Calculated properties

According to r2SCAN+rVV10, HfCl4 adsorbed on a full inhibitor layer of phenylphosphonic acid (bound by PhPO3H2 + OH* → PC6H5O3* + H* + H2O; 3.3 per nm²) on non-crystalline HfO2 with 6.7 surface OH groups per square nanometer (1.19 nm² cell) (remark: not checked against measurements; includes a rearrangement of the surface; it binds more strongly between the inhibitors; one patch of a glass that a learned potential made) has a molecular E_ads, negative for exothermic adsorption of -1.08 eV. According to transition-state theory on optB88-vdW//r2SCAN+rVV10, Mo(CO)6 adsorbed on a full inhibitor layer of hexafluoroacetylacetone (enol) (bound by Hhfac → C5HO2F6* + ½ H2; 2.8 per nm²), less one molecule per cell, on bare TiN(100) (1.78 nm² cell, gas at 10 Pa) (remark: not checked against measurements; its electronic state is in doubt; with estimated vibrations) has a log10(equilibrium coverage) of the molecularly adsorbed species at 250 °C, as a fraction of sites and with reactions neglected of -8.6. According to transition-state theory on optB88-vdW//r2SCAN+rVV10, SiH3(NSi2H6) adsorbed on a full inhibitor layer of aniline (bound by aniline → C6H6N* + ½ H2; 2.7 per nm²), less one molecule per cell, on bare W(110) (1.48 nm² cell, gas at 10 Pa) (remark: not checked against measurements; with estimated vibrations) has a log10(equilibrium coverage) of the molecularly adsorbed species at 250 °C, as a fraction of sites and with reactions neglected of 0.0. According to optB88-vdW//r2SCAN+rVV10, the reaction [C3H4F3S]* + HfCl4 → Cl* + [C3H4F3S]HfCl3 at a full inhibitor layer of CF3C2H4SH (bound by CF3C2H4SH → C3H4SF3* + ½ H2; 6.1 per nm²), less one molecule per cell, on clean Cu(111) surface (1.48 nm² cell) (remark: not checked against measurements; from a constrained structure, not a true saddle; the reference layer relaxed to a lower form) has an energy of the transition state with respect to the separated reactants of 1.66 eV and a barrier height measured from the adsorbed state of 2.22 eV. At the transition-state theory on optB88-vdW//r2SCAN+rVV10 level, the reaction Si-H* + Hf(NEtMe)4 → Si-NEtMe* + HfH(NEtMe)3 (Hf(NEtMe)4 = tetrakis(ethylmethylamido)hafnium) on α-cristobalite SiO2(101) surface with 4.9 Si-H groups per nm² (1.63 nm² cell, gas at 10 Pa) (remark: r2SCAN+rVV10 missed its lab check on sticking probabilities; an unconfirmed saddle; with estimated vibrations) shows a log10(r_net / s⁻¹) per site at 150 °C, competing reactions neglected of -3.6, a log10(r_net / s⁻¹) per site at 250 °C, competing reactions neglected of -4.1, a log10(r_net / s⁻¹) per site at 350 °C, competing reactions neglected of -4.4 and a log10(r_net / s⁻¹) per site at 450 °C, competing reactions neglected of -4.6. According to transition-state theory on optB88-vdW//r2SCAN+rVV10, the reaction [C8H17O3P]H* + RuO4 → [C8H17O3P]ORuO2(OH)* at a full inhibitor layer of octylphosphonic acid (bound by OctPO3H2 → PC8H18O3* + ½ H2; 5.7 per nm²) on clean Ru(0001) surface (1.57 nm² cell, gas at 10 Pa) (remark: not checked against measurements; with estimated vibrations) has an E_a(from adsorbed state, 250 °C) in the Arrhenius rate law of 1.38 eV, a lg(k/s⁻¹) for the reaction starting from the adsorbed state, 250 °C of -2.4, a log10(k_−1/s⁻¹) for the reverse step at 250 °C of -3.6 and a log10 of the reaction probability at 250 °C of -9.7.